Simulation summary

| compound | space group | system | theory | remark | result |
|---|---|---|---|---|---|
| Al2Rh6B | Fm-3m | point defect In_Al, site fraction 1/8 | DFT-r2SCAN | - | lattice parameter along the a axis 7.832 Å; average distance from the impurity site to the 12 nearest atoms 2.827 Å; relative change in volume per atom 1.034 % |
| InZnHf4N2 | P-6m2 | point defect Hf_In^0, 32-site supercell | DFT-r2SCAN | - | electronic density of states near the Fermi level (within about 0.4 eV) 0.400 states/eV per atom |
| Hf5Te4 | I4/m | point defect Y_Hf (12-fold site), x_Y = 10% | DFT-PBEsol | - | electronic density of states near the Fermi level (within about 0.4 eV) 0.602 states/eV per atom |
| Al3W | Pmm2 | - | DFT-r2SCAN | - | lattice parameter along the a axis 2.759 Å; lattice constant b 4.577 Å; length of lattice vector c 4.810 Å |
| V3Se | Pm-3n | - | DFT-PBEsol | - | enthalpy of formation -0.3 eV atom⁻¹ |
| Ti8N3O2 | C2/m | - | vdW-DF2 | doubtful: it includes the strain energy of another functional's geometry | enthalpy of formation -1.6 eV atom⁻¹ |
| Cr2Pd2Ag3Au | Fmmm | - | DFT (LDA) | doubtful: it includes the strain energy of another functional's geometry | alloy formation enthalpy from the P4/mmm parent compounds CrPdAu2 and CrPdAg2 -9.480 meV/atom |
| Ca5Mg4Al | P4/mmm | - | DFT-HSE06 | - | electronic density of states near the Fermi level (within about 0.2 eV) 0.633 states/eV per atom |
| GaRhSr2 | R3m | (11-20) surface plane, film thickness 4.3 Å | DFT-r2SCAN | - | surface energy per unit area 0.6 J/m² |
| Cu4MgP2 | P42/mnm | (001) surface plane, film thickness 9.3 Å | DFT-r2SCAN | - | surface energy per unit area 1.0 J/m² |
| IrCo3Ti2 | Pmn21 | - | DFT-PBEsol | - | average volume per atom 12 Å3/atom |
| TaZrBa2O6 | Fm-3m | - | DFT-PBEsol | - | enthalpy of formation -3.2 eV atom⁻¹ |
| Sn2Si4CGe5 | R3 | point defect V_Si^0 (next to 4 Ge), 24-site supercell, all Δμ = 0 relative to the elemental phases | DFT-r2SCAN | - | defect formation enthalpy ΔH_f 1.5 eV |
| CdBe2Se3 | Fdd2 | - | DFT-HSE06 | - | lattice parameter along the a axis 7.802 Å; lattice constant b 23.32 Å; length of lattice vector c 10.76 Å; mass density 4.986 g/cc; mean nearest-neighbor separation 2.295 Å; minimum atomic pair distance r_min 2.202 Å |
| MgPb2I6 | C2/m | sheet, 2 layers | MACE-MPA-0+D3(BJ) (machine-learned potential) | - | cleavage energy E_cl 0.2 J/m² |
| PtNi2Cu4 | R3m | Co substituting for Cu (next to 6 Cu, 3 Ni and 3 Pt), 25% Co | vdW-DF2 | - | electronic density of states near the Fermi level (within about 0.4 eV) 0.878 states/eV per atom; spin polarization ratio near the Fermi energy -32.58 %; net magnetic moment of the simulation cell (spin only) 2.132 Bohr magnetons; highest spin moment of any atom 1.656 Bohr magnetons |